First-principles data

hexagonal La3Rh2PtSn3 in P-62m, (10-10) surface, 19.4 Å film by r2SCAN meta-GGA => density of states within about 0.2 eV of the Fermi energy 0.552 states/eV per atom
tetragonal Y2IrPt3Al4 in P-4m2 by r2SCAN meta-GGA => lattice parameter a 4.181 angstrom, c-axis lattice parameter 10.35 angstrom
monoclinic gadolinium pyrosilicate in C2/m, neutral interstitial hydrogen (H_i), 33-atom cell by r2SCAN meta-GGA (remark: doubtful) => net μ_spin per cell 41.49 μB, largest local spin magnetic moment μ_spin 6.866 μB
hexagonal LaNi3Cu2 in P6/mmm, neutral copper vacancy (V_Cu), 36-atom cell by WC => density of states within about 0.4 eV of the Fermi energy 0.724 states/eV per atom
monoclinic AuTlBr4 in C2/m, freestanding sheet, 3 layers by DFT-LDA => electron affinity (EA) 5.91 eV
In2GaAl3Sb6 in P-4m2 by HSE06 hybrid DFT => calculated widest band gap in the vicinity of the Fermi level 1.149 eV, calculated energy separation between the highest filled and lowest empty states 1.149 eV
Ni5Al in Pmmn, (010) surface, 11.1 Å film by TM => density of states within about 0.2 eV of the Fermi energy 1.066 states/eV per atom, near-E_F spin polarization -54.52 %, largest local spin magnetic moment μ_spin 0.475 μB
hexagonal YCuP in P-6m2, (11-20) surface, 11.7 Å film by DFT (PBEsol) => work function φ 3.87 eV
tetragonal Ag6GeSO8 in I4_1/amd by r2SCAN meta-GGA => formation energy -0.86 eV/atom
Mn2Co3CuNi2 in Fmmm by BEEF-vdW (remark: doubtful) => mixing energy relative to MnCo2Ni and MnCu2Ni in the P4/mmm structure 18.15 meV per atom
CsBeCuS2 in Cmme, Mg substituting for Be, 1 in 8 by HSE12s+SOC => calculated widest band gap in the vicinity of the Fermi level 3.147 eV, calculated energy separation between the highest filled and lowest empty states 3.147 eV
TaWMoSi6 in I4mm by PET-MAD-S 1.6 (machine-learned potential) => single-crystal elastic constant C44 190.7 GPa, ν_H 0.155, v_L (polycrystal) 6.889 km/s, transverse wave speed c_T in a polycrystalline solid 4.402 km/s, Debye temperature from elastic constants 603.3 K